{"compound": "La2Cu2O2TeS", "space_group": "P4mm", "method": "r²SCAN", "square root of the c-axis mean-square displacement (MSD) of Te at 298 K [angstrom]": 0.107, "√⟨u_⊥c²⟩ of Te at 298 K [angstrom]": 0.096, "square root of the c-axis mean-square displacement (MSD) of S at 298 K [angstrom]": 0.101, "√⟨u_⊥c²⟩ of S at 298 K [angstrom]": 0.114}
{"compound": "In2TeO6", "space_group": "Pnnm", "method": "r²SCAN", "rms vibrational amplitude of In in the a direction at 298 K [angstrom]": 0.075, "square root of the b-axis mean-square displacement of In at 298 K [angstrom]": 0.062, "square root of the c-axis mean-square displacement (MSD) of In at 298 K [angstrom]": 0.066, "rms vibrational amplitude of Te in the a direction at 298 K [angstrom]": 0.072, "square root of the b-axis mean-square displacement of Te at 298 K [angstrom]": 0.054, "square root of the c-axis mean-square displacement (MSD) of Te at 298 K [angstrom]": 0.058}
{"compound": "wurtz-stannite AgCd2GaS4", "method": "r²SCAN", "rms vibrational amplitude of Ag in the a direction at 298 K [angstrom]": 0.173, "square root of the b-axis mean-square displacement of Ag at 298 K [angstrom]": 0.178, "square root of the c-axis mean-square displacement (MSD) of Ag at 298 K [angstrom]": 0.163, "rms vibrational amplitude of Cd in the a direction at 298 K [angstrom]": 0.129, "square root of the b-axis mean-square displacement of Cd at 298 K [angstrom]": 0.135, "square root of the c-axis mean-square displacement (MSD) of Cd at 298 K [angstrom]": 0.136}
{"compound": "HoCrTeO6", "space_group": "P-31c", "method": "r2SCAN+U", "square root of the c-axis mean-square displacement (MSD) of O at 298 K [angstrom]": 0.078, "√⟨u_⊥c²⟩ of O at 298 K [angstrom]": 0.073}
{"compound": "Li2CdZrF8", "space_group": "I-4", "method": "r²SCAN", "square root of the c-axis mean-square displacement (MSD) of Li at 298 K [angstrom]": 0.136, "√⟨u_⊥c²⟩ of Li at 298 K [angstrom]": 0.108, "square root of the c-axis mean-square displacement (MSD) of Cd at 298 K [angstrom]": 0.080, "√⟨u_⊥c²⟩ of Cd at 298 K [angstrom]": 0.092, "square root of the c-axis mean-square displacement (MSD) of Zr at 298 K [angstrom]": 0.073, "√⟨u_⊥c²⟩ of Zr at 298 K [angstrom]": 0.080}
{"compound": "Ba2CuIrO6", "space_group": "I4/m", "method": "r²SCAN", "square root of the c-axis mean-square displacement (MSD) of O at 298 K [angstrom]": 0.105, "√⟨u_⊥c²⟩ of O at 298 K [angstrom]": 0.090}
{"compound": "FeU2S5", "space_group": "C2/c", "method": "r²SCAN", "rms vibrational amplitude of Fe in the a direction at 298 K [angstrom]": 0.104, "square root of the b-axis mean-square displacement of Fe at 298 K [angstrom]": 0.100, "square root of the c-axis mean-square displacement (MSD) of Fe at 298 K [angstrom]": 0.108, "rms vibrational amplitude of U in the a direction at 298 K [angstrom]": 0.083, "square root of the b-axis mean-square displacement of U at 298 K [angstrom]": 0.086, "square root of the c-axis mean-square displacement (MSD) of U at 298 K [angstrom]": 0.076}
{"compound": "ScCoGe", "space_group": "Pnma", "method": "r²SCAN", "rms vibrational amplitude of Sc in the a direction at 298 K [angstrom]": 0.074, "square root of the b-axis mean-square displacement of Sc at 298 K [angstrom]": 0.074, "square root of the c-axis mean-square displacement (MSD) of Sc at 298 K [angstrom]": 0.076, "rms vibrational amplitude of Co in the a direction at 298 K [angstrom]": 0.075, "square root of the b-axis mean-square displacement of Co at 298 K [angstrom]": 0.068, "square root of the c-axis mean-square displacement (MSD) of Co at 298 K [angstrom]": 0.070}
{"compound": "NiFeGaO4", "space_group": "Imma", "method": "r2SCAN+U", "rms vibrational amplitude of Ni in the a direction at 298 K [angstrom]": 0.061, "square root of the b-axis mean-square displacement of Ni at 298 K [angstrom]": 0.063, "square root of the c-axis mean-square displacement (MSD) of Ni at 298 K [angstrom]": 0.061, "rms vibrational amplitude of Fe in the a direction at 298 K [angstrom]": 0.062, "square root of the b-axis mean-square displacement of Fe at 298 K [angstrom]": 0.062, "square root of the c-axis mean-square displacement (MSD) of Fe at 298 K [angstrom]": 0.061}
{"compound": "BaLa2Cr2O7", "space_group": "I4/mmm", "method": "r2SCAN+U", "square root of the c-axis mean-square displacement (MSD) of Ba at 298 K [angstrom]": 0.065, "√⟨u_⊥c²⟩ of Ba at 298 K [angstrom]": 0.070, "square root of the c-axis mean-square displacement (MSD) of La at 298 K [angstrom]": 0.056, "√⟨u_⊥c²⟩ of La at 298 K [angstrom]": 0.071, "square root of the c-axis mean-square displacement (MSD) of Cr at 298 K [angstrom]": 0.059, "√⟨u_⊥c²⟩ of Cr at 298 K [angstrom]": 0.051}
{"compound": "ordered Bi2Se1.5S1.5", "space_group": "Pmc21", "method": "r2SCAN+rVV10", "rms vibrational amplitude of S in the a direction at 298 K [angstrom]": 0.111, "square root of the b-axis mean-square displacement of S at 298 K [angstrom]": 0.107, "square root of the c-axis mean-square displacement (MSD) of S at 298 K [angstrom]": 0.117}
{"compound": "HfGeO4", "space_group": "I41/amd", "method": "r²SCAN", "square root of the c-axis mean-square displacement (MSD) of Hf at 298 K [angstrom]": 0.053, "√⟨u_⊥c²⟩ of Hf at 298 K [angstrom]": 0.054, "square root of the c-axis mean-square displacement (MSD) of Ge at 298 K [angstrom]": 0.046, "√⟨u_⊥c²⟩ of Ge at 298 K [angstrom]": 0.059, "square root of the c-axis mean-square displacement (MSD) of O at 298 K [angstrom]": 0.066, "√⟨u_⊥c²⟩ of O at 298 K [angstrom]": 0.084}
{"compound": "Tl2Ti(IO3)6", "space_group": "R-3", "method": "r²SCAN", "square root of the c-axis mean-square displacement (MSD) of Tl at 298 K [angstrom]": 0.161, "√⟨u_⊥c²⟩ of Tl at 298 K [angstrom]": 0.156, "square root of the c-axis mean-square displacement (MSD) of Ti at 298 K [angstrom]": 0.112, "√⟨u_⊥c²⟩ of Ti at 298 K [angstrom]": 0.102, "square root of the c-axis mean-square displacement (MSD) of I at 298 K [angstrom]": 0.105, "√⟨u_⊥c²⟩ of I at 298 K [angstrom]": 0.102}
{"compound": "La2Rh2In", "space_group": "P4/mbm", "method": "r²SCAN", "square root of the c-axis mean-square displacement (MSD) of La at 298 K [angstrom]": 0.101, "√⟨u_⊥c²⟩ of La at 298 K [angstrom]": 0.101, "square root of the c-axis mean-square displacement (MSD) of Rh at 298 K [angstrom]": 0.131, "√⟨u_⊥c²⟩ of Rh at 298 K [angstrom]": 0.149, "square root of the c-axis mean-square displacement (MSD) of In at 298 K [angstrom]": 0.128, "√⟨u_⊥c²⟩ of In at 298 K [angstrom]": 0.101}
{"compound": "Ba4B2ON4", "space_group": "Cmce", "method": "r²SCAN", "rms vibrational amplitude of Ba in the a direction at 298 K [angstrom]": 0.109, "square root of the b-axis mean-square displacement of Ba at 298 K [angstrom]": 0.106, "square root of the c-axis mean-square displacement (MSD) of Ba at 298 K [angstrom]": 0.106, "rms vibrational amplitude of B in the a direction at 298 K [angstrom]": 0.095, "square root of the b-axis mean-square displacement of B at 298 K [angstrom]": 0.109, "square root of the c-axis mean-square displacement (MSD) of B at 298 K [angstrom]": 0.108}
{"compound": "K2Sc2NpS6", "space_group": "C2/m", "method": "r2SCAN+rVV10", "rms vibrational amplitude of Np in the a direction at 298 K [angstrom]": 0.078, "square root of the b-axis mean-square displacement of Np at 298 K [angstrom]": 0.076, "square root of the c-axis mean-square displacement (MSD) of Np at 298 K [angstrom]": 0.099, "rms vibrational amplitude of S in the a direction at 298 K [angstrom]": 0.094, "square root of the b-axis mean-square displacement of S at 298 K [angstrom]": 0.094, "square root of the c-axis mean-square displacement (MSD) of S at 298 K [angstrom]": 0.100}